Simulation summary

1. NiRh2S4 (space group #141), Bi(Ni), on 1 of 4 sublattice sites: r2SCAN meta-GGA substitution energy 1.84 eV
2. YCo2Ge2 (space group Cmme), Zn substituting for Co (5-fold site), 1 in 12: MACE-MPA-0 (machine-learned potential) substitution energy 0.49 eV